{"compound": "Ca5SrS2Se4", "space_group": "#12", "method": "PET-OMat-S (machine-learned potential)", "shear modulus (Hill average) [GPa]": 32.76, "Young's modulus (Hill average) [GPa]": 80.19, "highest zone-centre vibration of the computed cell [cm⁻¹]": 239.8, "energy of mixing from Sr3SSe2 and Ca3SSe2 in the Immm structure [meV/atom]": 7.876, "Poisson's ratio (Hill average)": 0.224, "longitudinal speed of sound in a polycrystal [km/s]": 5.110}
{"compound": "Hf2GePtS8", "space_group": "#12", "method": "LC-ωPBE", "computed band gap [eV]": 5.94}
{"compound": "Y2GeO5", "space_group": "#36", "system": "on the lattice of Bi2GeO5", "method": "DFT (PBEsol)", "remark": "without LO-TO splitting", "top optical phonon [cm-1]": 762}
{"compound": "TiHfMg2O6", "space_group": "#146", "method": "r2SCAN meta-GGA", "volume [Å³/atom]": 10.8}